[HISS+SOC] Ti2Ni2AlBi [I-42d], (110) surface, 10.3 Å film: EA = 3.76 eV
[LDA] monoclinic Mo2WSSe5 [Cm], two-dimensional structure, 1L nanosheet (remark: doubtful): EA = 4.11 eV
[rVV10] monoclinic Ge2SnF8 [C2/m], two-dimensional structure, 3 ML: EA = 4.25 eV
[HSE06] HfZrS4, neutral Hf vacancy in a sheet, 24-atom cell: EA = 4.93 eV
[HSE06] monoclinic HgAg2GeS3Te (010) surface [Cm], 8.0-Å-thick slab: EA = 4.23 eV
[LDA] orthorhombic InScN2 (010) surface [Pmc21], 18.3-Å-thick slab: EA = 4.32 eV
[rVV10] HfSn2S4Se2 [C2/m], sheet, 1 layer: EA = 5.78 eV
[LDA] monoclinic La2NSeF (110) surface [C2/m], 7.6-Å-thick slab (remark: doubtful: the cells may differ in a second way, such as a distortion that only some of them made, so their differences needn't come from the stated change): EA = 1.96 eV
[HSEsol] monoclinic SnRbCl3 (100) surface [P21/m], 22.0-Å-thick slab: EA = 2.40 eV
[mTASK] orthorhombic PdCs2S2 (010) surface [Immm], 7.4-Å-thick slab: EA = 1.06 eV
[r2SCAN] Zn3SeTe2 [Cc], (010) surface, 18.8 Å film: EA = 3.56 eV
[N12] 12H polytype of CdI2 [P-3m1], two-dimensional structure, 2 ML: EA = 3.67 eV
[TASK] monoclinic Ge2PtSe2Te2 [C2/m], two-dimensional structure, 2 ML: EA = 4.47 eV
[WC] cubic PbTe2 (001) surface [Pa-3], 7.6-Å-thick slab: EA = 3.47 eV
[optB88-vdW] orthorhombic SnLi2O3 (100) surface [Cmc21], 15.1-Å-thick slab: EA = 3.97 eV
[HSEsol] cotunnite (PbCl2) [Pnma], (110) surface, 3.6 Å film: EA = 2.93 eV
[HSE12s] ZrTeS4, substitutional antimony on the sulfur site (Sb_S) (next to 2 Te and 1 Zr) in a sheet, substituted fraction x = 1/48 (remark: doubtful: the cells may differ in a second way, such as a distortion that only some of them made, so their differences needn't come from the stated change): EA = 5.96 eV
[r²SCAN+SOC] trigonal ThNa2F6 (10-10) surface [P321], 10.4-Å-thick slab: EA = 1.06 eV
[MS2] trigonal Ga2TeSe [P3m1], two-dimensional structure, 1L nanosheet (remark: doubtful: the run may have ended in a false, metastable or unconverged electronic or spin state): EA = 3.70 eV
[PBEsol] Mg2STe [R3m], (11-20) surface, 12.8 Å film: EA = 3.48 eV
[HSE06] rhombohedral AcOH (10-10) surface [R-3m], 3.6-Å-thick slab: EA = 1.53 eV
[rev-vdW-DF2] trigonal GaInTe2 [P3m1], two-dimensional structure, 2 ML (remark: doubtful): EA = 4.34 eV
[rev-vdW-DF2] orthorhombic TiCl2 [Fmm2], two-dimensional structure, 1L nanosheet: EA = 3.53 eV
[HSEsol] orthorhombic NbAlO4 (010) surface [P21212], 7.4-Å-thick slab: EA = 3.69 eV